First-principles data

With DFT (r2SCAN), we obtain for Pb2ScTaO6 [R3] a crystal density of 8.98 g/cm3 and a cohesive energy of 6.06 eV/atom.
Calculations on potassium lithium fluoride (KLi$_2$F$_3$) [P-62m] with DFT (r2SCAN) yield a high-frequency dielectric constant of 1.75.
Calculations on barium scandium tungsten oxide (Ba$_3$Sc$_2$WO$_9$) [P-3m1] (gap: G0W0) with the Bethe-Salpeter equation (on r2SCAN's bands, from G0W0's gap) yield a calculated first bright exciton energy (based on the G0W0 gap) of 4.29 eV.
With r2SCAN with independent particles and G0W0's gap, where absorption reaches 1 per μm, we obtain for sodium gold arsenide (Na$_2$AuAs) [Cmcm] (gap: G0W0, wavelength: 589, thickness: 100) a threshold energy hν for an absorption coefficient of 1 per micron of 1.23 eV.
Calculations on intermetallic Ba$_5$Tl$_5$Pb [P-6m2] with DFT (r2SCAN) yield an E$_{form}$ of -0.51 eV/atom.
Calculations on CuSr$_2$O$_2$Br [R-3m] with optB86b-vdW yield a calculated electronic band gap of 2.44 eV.
Calculations on BiBrF$_2$ [Aem2] with r2SCAN+rVV10 yield a crystal density of 6.49 g/cm3, a signed distance to the hull of all other phases (positive above) of 261 meV/atom and a cohesive energy of 3.24 eV/atom.
Calculations on In$_2$Te$_2$S [Imm2] with DFT (r2SCAN) yield a m$_e$* of 0.19 m0.